{"compound": "Sr₂Si₅N₈", "space_group": "Pmn2₁, orthorhombic", "method": "an optimally tuned hybrid (PBE-based)", "tuned fraction of short-range exact exchange [%]": 25.7, "second central moment of the Wannier function used in the tuning procedure [Å²]": 1.65}
{"compound": "wurtz-stannite SnCdLi₂S₄", "method": "an optimally tuned hybrid (PBE-based)", "tuned fraction of short-range exact exchange [%]": 31.9, "second central moment of the Wannier function used in the tuning procedure [Å²]": 1.92}
{"compound": "Hg₂AgBS₄", "space_group": "I4̄, tetragonal", "method": "an optimally tuned hybrid (PBE-based)", "tuned fraction of short-range exact exchange [%]": 23.9, "second central moment of the Wannier function used in the tuning procedure [Å²]": 2.24}
{"compound": "BeCd₄Te₅", "space_group": "I4̄, tetragonal", "method": "an optimally tuned hybrid (PBE-based)", "tuned fraction of short-range exact exchange [%]": 32.4, "second central moment of the Wannier function used in the tuning procedure [Å²]": 3.59}
{"compound": "AsS₂", "space_group": "P2₁, monoclinic", "method": "an optimally tuned hybrid (PBE-based)", "tuned fraction of short-range exact exchange [%]": 25.4, "second central moment of the Wannier function used in the tuning procedure [Å²]": 2.30}
{"compound": "ordered CdTe₀.₂₅S₀.₇₅", "space_group": "P4̄3m, cubic", "method": "an optimally tuned hybrid (PBE-based)", "tuned fraction of short-range exact exchange [%]": 34.6, "second central moment of the Wannier function used in the tuning procedure [Å²]": 3.46}
{"compound": "chalcopyrite CdSiAs₂", "method": "an optimally tuned hybrid (PBE-based)", "tuned fraction of short-range exact exchange [%]": 25.2, "second central moment of the Wannier function used in the tuning procedure [Å²]": 3.39}
{"compound": "ilmenite-type ZnGeO₃", "space_group": "R3̄, rhombohedral", "method": "an optimally tuned hybrid (PBE-based)", "tuned fraction of short-range exact exchange [%]": 25.7, "second central moment of the Wannier function used in the tuning procedure [Å²]": 0.93}
{"compound": "chalcopyrite BeSnAs2", "space_group": "I-42d", "method": "an optimally tuned hybrid (PBE-based)", "tuned fraction of short-range exact exchange [%]": 24.2, "second central moment of the Wannier function used in the tuning procedure [Å²]": 6.94}
{"compound": "zinc-blende BeSe", "space_group": "F4̄3m, cubic", "method": "an optimally tuned hybrid (PBE-based)", "tuned fraction of short-range exact exchange [%]": 37.4, "second central moment of the Wannier function used in the tuning procedure [Å²]": 2.22}
{"compound": "PdY₂BaO₅", "space_group": "P4/mbm, tetragonal", "method": "an optimally tuned hybrid (PBE-based)", "tuned fraction of short-range exact exchange [%]": 24.5, "second central moment of the Wannier function used in the tuning procedure [Å²]": 1.52}
{"compound": "Ca2PbO4", "space_group": "Pbam", "method": "an optimally tuned hybrid (PBE-based)", "tuned fraction of short-range exact exchange [%]": 20.4, "second central moment of the Wannier function used in the tuning procedure [Å²]": 1.11}